Simulation summary

r2SCAN+SOC predicts that Ba replacing La (14-fold site) in La<sub>3</sub>GaAl<sub>3</sub> (P-1, No. 2) (1 in every 12 substituted) (remark: doubtful: the cells may differ in a second way, such as a distortion that only some of them made, so their differences needn't come from the stated change) has a ΔE<sub>sub</sub> of 0.81 eV. r2SCAN predicts that PdAl<sub>3</sub> (Pnma, No. 62) has a N(E) within ~0.4 eV of E<sub>F</sub> of 0.238 states/eV per atom. r2SCAN predicts that a (11-20)-oriented surface of AuCu<sub>3</sub>Sn<sub>2</sub>Bi<sub>2</sub> (P3m1, No. 156) (4.3 Å thick film) has an average nearest-neighbor distance ⟨d<sub>NN</sub>⟩ of 2.575 angstrom, a geometric slab thickness excluding atomic radii of 2.618 angstrom and a minimum atomic pair distance r<sub>min</sub> of 2.530 angstrom. PBEsol gives a (0 1 0)-oriented surface of Ti<sub>6</sub>O (Cmmm, No. 65) (8.1 Å thick film) a N(E) within ~0.2 eV of E<sub>F</sub> of 1.438 states/eV per atom. r2SCAN gives Pb replacing In (6-fold site) in Pd<sub>2</sub>In<sub>3</sub> (P-3m1, No. 164) (5.56% Pb doping) a N(E) within ~0.4 eV of E<sub>F</sub> of 0.276 states/eV per atom. r2SCAN predicts that MgZr2Mo (P4/mmm) has an a-axis length of 3.438 angstrom, a lattice parameter c of 6.983 angstrom, a mass density of 6.090 g/cm3, an average nearest-neighbor distance ⟨d<sub>NN</sub>⟩ of 2.934 angstrom and a minimum atomic pair distance r<sub>min</sub> of 2.869 angstrom. LDA predicts that Ru<sub>2</sub>Co<sub>3</sub> (P3m1, No. 156) has a N(E) within ~0.4 eV of E<sub>F</sub> of 1.190 states/eV per atom, a spin polarization ratio near the Fermi energy of -14.75 % and a largest atomic spin magnetic moment of 1.633 Bohr magnetons. HISS gives cubic BaFeO<sub>3</sub> (Pm-3m, No. 221) a N(E) within ~0.4 eV of E<sub>F</sub> of 0.088 states/eV per atom, a spin polarization ratio near the Fermi energy of 99.79 % and a largest atomic spin magnetic moment of 3.855 Bohr magnetons. PBEsol predicts that a (1 0 1)-oriented surface of MgZrN<sub>2</sub> (I4<sub>1</sub>/amd, No. 141) (8.0 Å thick film) has a calculated energy band gap of 1.60 eV. r2SCAN gives neutral antisite Ta on the Al sublattice (next to 8 Al, 1 Nb, 1 Ta and 2 W) in TaNbWAl<sub>9</sub> (Fmm2, No. 42) (36-atom supercell) a N(E) within ~0.4 eV of E<sub>F</sub> of 0.259 states/eV per atom. r2SCAN gives Fe replacing Rh in Ca<sub>4</sub>RhAg<sub>3</sub> (R-3m, No. 166) (1 in every 4 substituted) an a-axis length of 5.135 angstrom, a lattice parameter c of 25.17 angstrom, a mean dopant-site bond length (CN = 8) of 3.201 angstrom and a volume change per atom of 1.685 %. HSE06 predicts that a (1 0 1)-oriented surface of NaTlO<sub>2</sub> (I4<sub>1</sub>/amd, No. 141) (4.3 Å thick film) has a calculated energy band gap of 2.65 eV. PBE0 gives CuMoO<sub>4</sub>-III (remark: not the ground state) a calculated widest gap in the density of states around E<sub>F</sub> of 3.480 eV, a calculated electronic gap between occupied and empty levels of 3.480 eV and a largest atomic spin magnetic moment of 0.771 Bohr magnetons. HSE06 predicts that Se substituting for S (site 4 of 4) in RbIn5S8 (C2/m) (1 in 16) has a calculated widest gap in the density of states around E<sub>F</sub> of 2.260 eV and a calculated electronic gap between occupied and empty levels of 2.260 eV. PBEsol+DMFT predicts that TiCr<sub>3</sub>C<sub>2</sub>Si<sub>2</sub> (P3m1, No. 156) has a long-time d-shell moment in the paramagnet (maximum over sites) of 0.604 Bohr magnetons and a maximum instantaneous local moment of a d shell of 1.991 Bohr magnetons. r2SCAN+D3(BJ) gives a neutral Te vacancy (next to 1 Pt and 2 V) in a sheet of PtV<sub>2</sub>Te<sub>6</sub> (27-atom supercell) (remark: doubtful) a net spin magnetisation per cell of 9.585 Bohr magnetons.